DFT results

[r2SCAN meta-GGA] Sc4ZrIn5 in P4/mmm: reflectance (450 nm) = 49 %, reflectance (550 nm) = 47 %, reflectance (633 nm) = 48 %, reflectance (650 nm) = 48 %
[r2SCAN meta-GGA] NbNiAu in C2/m: colour CIELAB (L*) = 79, colour CIELAB (a*) = 0.00, colour CIELAB (b*) = 0.00, colour CIELAB (C*) = 0.00
[HSE06 hybrid DFT] SrGaIrO5 in C2/c: calculated least direct gap = 1.54 eV
[HSE06 hybrid DFT] CsBeScTe3 in Cmcm: calculated band gap = 1.6 eV
[r2SCAN meta-GGA] LaYAu2Si2 in P-3m1: reflectance (450 nm) = 36 %, reflectance (550 nm) = 42 %, reflectance (633 nm) = 53 %, reflectance (650 nm) = 54 %
[r2SCAN meta-GGA] La2PdPtZn4 in Amm2: mean Bader charge (La) = 1.45 e, mean Bader charge (Pd) = -1.06 e, mean Bader charge (Pt) = -1.41 e, mean Bader charge (Zn) = -0.11 e
[r2SCAN meta-GGA] CaAg4Sn12 in Im-3, Sn-119 Moessbauer spectrometry: isomer shift against CaSnO3 or SnO2 (Sn) = 2.35 mm/s, quadrupole splitting (Sn) = 0.53 mm/s, field gradient Vzz (Sn) = -5.93 ×10²¹ V/m², field gradient's asymmetry (Sn) = 0.69
[HSE06 hybrid DFT] Na3Pr2SmSe6 in C2/m (remark: 4f levels left out): calculated band gap = 2.5 eV
[r2SCAN meta-GGA] Ti2Pd2Pt5 in C2/m: reflectance (450 nm) = 64 %, reflectance (550 nm) = 61 %, reflectance (633 nm) = 59 %, reflectance (650 nm) = 58 %
[r2SCAN+rVV10 shifted to the HSE06 gap] CsKTl2Cl8 in I-4: refractive index at long wavelengths = 1.76, electronic permittivity = 3.08, refractive index at 589 nm = 1.81, birefringence at long wavelengths = 0.021, birefringence at 589 nm = 0.023, Abbe number = 20
[r2SCAN+U] KFe(CO3)2 in R-3: field gradient Vzz (C) = 2.99 ×10²¹ V/m², field gradient's asymmetry (C) = 0.00, field gradient Vzz (O) = 12.5 ×10²¹ V/m², field gradient's asymmetry (O) = 0.95, quadrupole coupling size (O) = 7.75 MHz, highest NQR line (O) = 2.07 MHz
[r2SCAN meta-GGA] YPb3 in Pm-3m: absorption of a small sphere in water (400 to 700 nm) = 13 μm²/μm³, absorption of a small sphere in water (700 to 1350 nm) = 2.8 μm²/μm³
[r2SCAN meta-GGA] ScMn10Si2 in Cmcm: states at the Fermi level = 0.74 per eV per atom
[r2SCAN+rVV10] C14H11N3O5 in P-1: distance to the next valence band = 0.03 eV
[r2SCAN meta-GGA] LaAc3N4 in Cmmm: absorption of a small sphere in water (400 to 700 nm) = 7.5 μm²/μm³, absorption of a small sphere in water (700 to 1350 nm) = 4.6 μm²/μm³
[r2SCAN meta-GGA] Sc12Cu5In in Immm: mean Bader basin volume (Sc) = 15.8 Å³, mean Bader basin volume (Cu) = 27.5 Å³, mean Bader basin volume (In) = 42.8 Å³